Calculated properties

the L12 Al3Sc(111) / 4 atomic planes of Mo2N (fcc metal with ordered N in half of its octahedral holes)(001) / L12 Al3Sc(111) junction (listed from the bottom up, matched at 3:5:3 surface cells, strained by up to 2.6%, close-packed rows parallel, the two leads twinned) was studied in r2SCAN (remark: an idealized interface), where its net QTAIM charge per unit area of the lower Al$_3$Sc equals 3.9 e/nm², its Bader charge transfer per unit area, Mo$_2$N (positive when the Mo$_2$N donates electrons) equals -7.8 e/nm² and its net Bader charge per unit area on the top Al$_3$Sc equals 3.9 e/nm².